Simulation summary

We ran r²SCAN+rVV10 shifted to the HSE06 gap on Cs4SrH6 [R-3c] and found that its ordinary-ray index of refraction at a wavelength of 589 nm is 1.76 and its RI at 589 nm (along c) is 1.77.
When Ni₅P₆TeO₂₄ [R3] is calculated with r²SCAN+U shifted to the HSE06 gap, the ordinary-ray index of refraction at a wavelength of 589 nm is 1.49 and the RI at 589 nm (along c) is 1.55.
When RbTlGa2Cl8 [R-3] is calculated with r²SCAN shifted to the HSE06 gap with spin–orbit coupling, the ordinary-ray index of refraction at a wavelength of 589 nm is 1.75 and the RI at 589 nm (along c) is 1.77.
When RbK₂LiH₄ [Cmcm] is calculated with r²SCAN shifted to the HSE06 gap, the na(589 nm) is 1.65, the refractive index for 589 nm light polarised parallel to the b-axis is 1.64 and the RI at 589 nm (along c) is 1.63.
When K₃Pr₂HoSe₆ [C2/m] is calculated with r²SCAN+rVV10 shifted to the HSE06 gap, the index of refraction at 589 nm for light polarized perpendicular to the ab-plane is 2.32, the refractive index for 589 nm light polarised parallel to the b-axis is 2.51 and the na(589 nm) is 2.51.
When Mg₃(SO₄)₂(OH)₂ [P4₃2₁2] is calculated with r²SCAN shifted to the HSE06 gap, the ordinary-ray index of refraction at a wavelength of 589 nm is 1.58 and the RI at 589 nm (along c) is 1.56.
We ran r²SCAN+U shifted to the HSE06 gap on FeGeF4 [Pmn21] and found that its na(589 nm) is 1.67, its refractive index for 589 nm light polarised parallel to the b-axis is 1.68 and its RI at 589 nm (along c) is 1.69.
We ran r²SCAN+rVV10 shifted to the HSE06 gap on C₈H₄CaO₄ [P2₁/c] and found that its refractive index at 589 nm approximately along c* is 1.64, its refractive index for 589 nm light polarised parallel to the b-axis is 1.72 and its index of refraction at 7° to the a-axis for a wavelength of 589 nm is 1.82.
We ran r²SCAN+rVV10 shifted to the HSE06 gap on NaBiCd₂Cl₈ [P2/m] and found that its refractive index (589 nm, 38° from c) is 1.99, its index of refraction at 38° to the a-axis for a wavelength of 589 nm is 2.00 and its refractive index for 589 nm light polarised parallel to the b-axis is 2.02.
When Te₂Se [Pnnm] is calculated with r²SCAN shifted to the HSE06 gap with spin–orbit coupling, the na(589 nm) is 5.03, the refractive index for 589 nm light polarised parallel to the b-axis is 4.01 and the RI at 589 nm (along c) is 3.60.
We ran r²SCAN+rVV10 shifted to the HSE06 gap on Sr₅N₂Se₂ [C2/m] and found that its refractive index at 589 nm normal to the bc plane is 2.48, its refractive index for 589 nm light polarised parallel to the b-axis is 2.65 and its RI at 589 nm (along c) is 2.65.
When BaNpO₄(OH)·H₂O [P1̄] is calculated with r²SCAN shifted to the HSE06 gap, the real part of the refractive index at 589 nm with the electric field 57° off the b axis is 1.75, the real part of the refractive index at 589 nm with the electric field 37° off the b axis is 1.91 and the index of refraction at 19° to the a-axis for a wavelength of 589 nm is 1.98.
We ran r²SCAN shifted to the HSE06 gap on Mg₂OS [Pmmn] and found that its na(589 nm) is 2.12, its refractive index for 589 nm light polarised parallel to the b-axis is 2.11 and its RI at 589 nm (along c) is 2.06.
We ran r²SCAN+rVV10 shifted to the HSE06 gap on Ba₂TeS₄ [P2₁/m] and found that its index of refraction at 33° to the a-axis for a wavelength of 589 nm is 2.56, its refractive index for 589 nm light polarised parallel to the b-axis is 2.69 and its refractive index (589 nm, 52° from c) is 3.27.
When CaLa₂Se₄ [Cmcm] is calculated with r²SCAN+rVV10 shifted to the HSE06 gap, the na(589 nm) is 2.73, the refractive index for 589 nm light polarised parallel to the b-axis is 2.74 and the RI at 589 nm (along c) is 2.65.
We ran r²SCAN shifted to the HSE06 gap on Cs₂PdPu₃O₁₂ [C2/m] and found that its index of refraction at 11° to the a-axis for a wavelength of 589 nm is 2.47, its refractive index for 589 nm light polarised parallel to the b-axis is 2.63 and its refractive index (589 nm, 20° from c) is 2.76.
When Rb3Ag2ZnF9 [P-3m1] is calculated with r²SCAN shifted to the HSE06 gap, the ordinary-ray index of refraction at a wavelength of 589 nm is 0.18 and the RI at 589 nm (along c) is 0.53.
We ran r²SCAN+U shifted to the HSE06 gap on RbK₂UF₆ [R3] and found that its ordinary-ray index of refraction at a wavelength of 589 nm is 1.48 and its RI at 589 nm (along c) is 1.47.
We ran r²SCAN+rVV10 shifted to the HSE06 gap on Tl₂AuCl₄ [P4/mmm] and found that its ordinary-ray index of refraction at a wavelength of 589 nm is 1.25 and its RI at 589 nm (along c) is 1.93.
When Cs₂LiNbS₄ [P1̄] is calculated with r²SCAN+rVV10 shifted to the HSE06 gap, the n(589 nm, E nearly ⊥ ac) is 2.18, the refractive index (589 nm, 36° from c) is 2.22 and the index of refraction at 39° to the a-axis for a wavelength of 589 nm is 2.25.
We ran r²SCAN+rVV10 shifted to the HSE06 gap on K₃CdIn₃Br₈ [R3̄m] and found that its ordinary-ray index of refraction at a wavelength of 589 nm is 1.96 and its RI at 589 nm (along c) is 2.01.
We ran r²SCAN+U+rVV10 shifted to the HSE06 gap on TlCaFe₂Br₈ [P1] and found that its refractive index for 589 nm light polarised parallel to the b-axis is 2.02, its refractive index at 589 nm nearly parallel to a* is 2.03 and its refractive index at 589 nm approximately along c* is 2.10.
When NaTlS₃ [Cm] is calculated with r²SCAN+rVV10 shifted to the HSE06 gap, the index of refraction at 32° to the a-axis for a wavelength of 589 nm is 2.71, the refractive index for 589 nm light polarised parallel to the b-axis is 3.04 and the refractive index (589 nm, 13° from c) is 3.26.
When La₂AuGaSe₅ [Cmc2₁] is calculated with r²SCAN+rVV10 shifted to the HSE06 gap, the na(589 nm) is 3.67, the refractive index for 589 nm light polarised parallel to the b-axis is 3.39 and the RI at 589 nm (along c) is 3.49.
We ran r²SCAN+U shifted to the HSE06 gap on SrCo₂F₆ [P3̄1m] and found that its ordinary-ray index of refraction at a wavelength of 589 nm is 1.49 and its RI at 589 nm (along c) is 1.47.
We ran r²SCAN+U shifted to the HSE06 gap on MgFeVO₄ [P4₁] and found that its ordinary-ray index of refraction at a wavelength of 589 nm is 2.62 and its RI at 589 nm (along c) is 2.72.
When SnO [Pmn2₁] is calculated with r²SCAN+rVV10 shifted to the HSE06 gap, the na(589 nm) is 3.02, the refractive index for 589 nm light polarised parallel to the b-axis is 2.58 and the RI at 589 nm (along c) is 2.58. As measured, SnO (P4/nmm) has a refractive index of 2.78 (at 589 nm).
We ran r²SCAN shifted to the HSE06 gap on Rb₃NaHg₂H₈ [P3̄m1] and found that its ordinary-ray index of refraction at a wavelength of 589 nm is 1.88 and its RI at 589 nm (along c) is 1.87.
When YBiO₂S [P3m1] is calculated with r²SCAN shifted to the HSE06 gap with spin–orbit coupling, the ordinary-ray index of refraction at a wavelength of 589 nm is 2.79 and the RI at 589 nm (along c) is 2.89.
We ran r²SCAN+rVV10 shifted to the HSE06 gap on Cs₂Gd₆N₂Te₇ [C2/m] and found that its refractive index for 589 nm light polarised parallel to the b-axis is 2.72, its refractive index at 589 nm nearly parallel to a* is 2.79 and its refractive index (589 nm, 6° from c) is 2.89.
We ran r²SCAN+rVV10 shifted to the HSE06 gap on 2H-MoS2 [P63/mmc] and found that its ordinary-ray index of refraction at a wavelength of 589 nm is 4.98 and its RI at 589 nm (along c) is 3.13. In the lab, it shows a refractive index of 4.336 (2H, at 852 nm, in the basal plane) and a refractive index of 4.7 (molybdenite, at 589.3 nm).
We ran r²SCAN+rVV10 shifted to the HSE06 gap on YPuBr₆ [C2] and found that its refractive index at 589 nm approximately along c* is 1.78, its index of refraction at 6° to the a-axis for a wavelength of 589 nm is 1.82 and its real part of the refractive index at 589 nm with the electric field 5° off the b axis is 1.83.